Calculated properties

crystal & symmetry & case & functional & remark & maximum zone-center phonon frequency (no LO-TO splitting) [1/cm] & lab value \\
\hline
Bi3GaAl2Rb3H3 & R3 & uniaxial strain ε = +2% along [1-100] & GGA-PBEsol & without LO-TO splitting & 1552 & - \\
Ni2FeS4 & C2/m & - & GGA-PBEsol & doubtful: it relaxed to a cell whose proportions differ from the given one's by over 8%; without LO-TO splitting & 400 & - \\
elemental bismuth-I & - & - & HSE12s & without LO-TO splitting & 117 & highest zone-centre phonon 90 cm⁻¹ (rhombohedral, single crystal, 300 K, Raman scattering) \\
W2Ca3N6 & I4/mmm & -3.6% biaxial strain in (001), no Poisson relaxation & PET-MAD-S 1.6 (machine-learned potential) & without LO-TO splitting & 914 & - \\
ordered Hg0.5Zn0.5Se & Pmc21 & - & HSE & without LO-TO splitting & 211 & - \\
KAgF2 & P63/mmc & +1.5% biaxial strain in the (11-20) plane & r²SCAN & without LO-TO splitting & 346 & - \\
potassium iodate (KIO3) & Pmn21 & - & r²SCAN & without LO-TO splitting & 800 & - \\
Sn2Mg2Sr & I4/mmm & uniaxial strain ε = -1.2% along [110] & r²SCAN & without LO-TO splitting & 252 & - \\
Pb5Se3Te2 & Immm & - & LDA & without LO-TO splitting & 140 & - \\
SrN3I & P21/m & - & GGA-PBEsol & without LO-TO splitting & 2128 & - \\
ordered HgS0.25Se0.75 & P3m1 & - & PET-OMAD-S (machine-learned potential) & without LO-TO splitting & 246 & - \\
AgFr2AsCl6 & Fm-3m & - & r²SCAN & without LO-TO splitting & 258 & - \\